Simulation summary

compound  system  theory  isotropic part of the nitrogen-14 hyperfine tensor [MHz]  axial part b of the ¹⁴N hyperfine interaction (A∥ = a$_{iso}$ + 2b) [MHz]  ¹⁴N nuclear quadrupole coupling constant [MHz]  η$_Q$  net spin within the atom's Voronoi cell [electrons]  net s-electron spin within the atom's projector augmented-wave sphere [electrons]
gallium mononitride (GaN)  manganese–silicon defect pair (MnGa–SiGa), charge +1, spin 2, about Cs symmetry, nucleus: N with 1 Mn at 1.94 Å and 3 Ga at 1.95 to 1.98 Å, 1.94 Å from the atom with the most spin  HSE06  -2.33  -1.39  0.82  0.19  -0.051  -0.005